First-principles data

AlN, B(Al)–B(Al), charge +1, spin 1/2, about C1 symmetry, nucleus: Al with 4 N at 1.85 to 1.96 Å, 1.96 Å from the atom with the most spin
functional: hybrid DFT (HSE06)
remark: the isotropic part lacks core polarization
isotropic ²⁷Al HFCC: -23.9 MHz
²⁷Al anisotropic hyperfine constant b (A∥ = a + 2b): 1.01 MHz

clean (-111)-oriented monoclinic ZrO2 surface, surface Zr atom (bonded to 5 O, and to Cl of the adsorbate; 1.0 Å below the adsorbate-free surface's top heavy atom; one of 2 alike) beside the adsorbed product of the step SiCl3* → SiCl2* + Cl* (earlier: Si2Cl6 dissociates at its bond to SiCl3; SiCl3 = trichlorosilyl), at a coverage of 0.75/nm²
functional: PBEsol ΔSCF on r2SCAN+rVV10 geometries
remark: its lab check passed, but had no case like this; its calibration, in a metal, may not carry over; the product may have lower forms; less sure for a transition metal in a compound
E_B(Zr 3d5/2) (adsorbate-free surface E_vac = 0, calibrated to one experimental line): 186.64 eV